Task: estimate the HSE06 ΔSCF on r2SCAN geometries result for the V_O–Li_Zn pair in InGaZnO₄ (P2/m) (Ga and Zn ordered in rows, charge +1, on the O site with 1 Zn at 1.98 Å and 3 In at 2.15 to 2.17 Å, atom: In with 5 O at 2.10 to 2.21 Å, 2.4 Å from the defect) (remark: such values missed their lab check, which had only other elements).
Answer: ΔE_B(In 3d) relative to the same site in the perfect lattice 0.78 eV and In 3d core-level binding energy shift relative to the average over In sites in the perfect crystal 0.75 eV